Computed values

According to HSE06 on r2SCAN geometries, R3m-phase InGaZnO4 doped on the Ga site at Re/(Re + Ga) = 11.1 at.% (1.4×10²¹ Re atoms/cm³) (crystal with Ga and Zn in separate layers, periodic array of neutral dopants, at the undoped r2SCAN lattice, site symmetry m, no spin-orbit coupling) (remark: not checked against measurements; another form is close in energy, and other methods may prefer it) has a total moment μ_tot per dopant of 4 μ_B, a local magnetic moment of Re of 2.92 μ_B and a magnetic moment on the nearest neighbors of Re of 0.34 μ_B.
According to LAK on r2SCAN geometries, Mn-doped 4H-SiC (P6₃mc, 1.56% of Si sites substituted, 7.6×10²⁰ cm⁻³) (periodic array of neutral dopants, site beside 4 C (quasi-cubic), at the undoped r2SCAN lattice, site symmetry 3m, no spin-orbit coupling) (remark: not checked against measurements; another form is close in energy, and other methods may prefer it) has a total moment μ_tot per dopant of 3 μ_B, a local magnetic moment of Mn of 3.04 μ_B and a magnetic moment on the nearest neighbors of Mn of -0.27 μ_B.
At the TASK on r2SCAN geometries level, ZnSe (space group F-43m) doped with 6.9×10²⁰ cm⁻³ Cu occupying 3.12% of the Zn sublattice (periodic array of neutral dopants, at the undoped r2SCAN lattice, no spin-orbit coupling) (remark: not checked against measurements; its carriers are neither clearly free nor bound) shows a total moment μ_tot per dopant of 0.98 μ_B, a local magnetic moment of Cu of 0.32 μ_B and a magnetic moment on the nearest neighbors of Cu of 0.23 μ_B.
At the r2SCAN meta-GGA level, rutile GeO2 (P42/mnm) with Mo at 4.17% of the Ge positions and a dopant density of 1.5 × 10²¹ /cm³ (periodic array of neutral dopants, at the undoped r2SCAN lattice, no spin-orbit coupling) (remark: not checked against measurements) shows a total moment μ_tot per dopant of 2 μ_B, a local magnetic moment of Mo of 1.65 μ_B and a magnetic moment on the nearest neighbors of Mo of 0.05 μ_B.